Calculated properties

Cr3Fe2Al6 [No. 71] by r2SCAN => density of states within about 0.4 eV of the Fermi level 0.411 states/eV per atom, spin polarisation near the Fermi level -21.31 %, largest spin moment on one atom 3.313 μB
LaRuIn4 [No. 51] by PET-OMat-S (machine-learned potential) => shear modulus (Hill average) 33.25 GPa, Young's modulus (Hill average) 86.07 GPa, Poisson's ratio (Hill average) 0.294, longitudinal speed of sound in a polycrystal 3.767 km/s, transverse speed of sound in a polycrystal 2.034 km/s, elastic Debye temperature 234.1 K